Calculated properties

formula, symmetry, case, functional, result
intermetallic HgGa3, Pm-3m, -, r2SCAN+rVV10, calculated band gap 0.00 eV
intermetallic Sc4Zr4Pt7Cu, P4/mmm, NM calculation, r2SCAN meta-GGA, density 11.26 g/cm³; cohesive energy 6.21 eV/atom; states at Fermi level 0.723 per eV per atom
BaAl2Te4 (barium aluminum telluride), I422, -, r2SCAN+rVV10, density 4.74 g/cm³; energy above competing phases 9 meV/atom; cohesive energy 3.87 eV/atom
potassium triniobate (KNb3O8), Cmcm, -, r2SCAN meta-GGA, net moment 0.00 μB per atom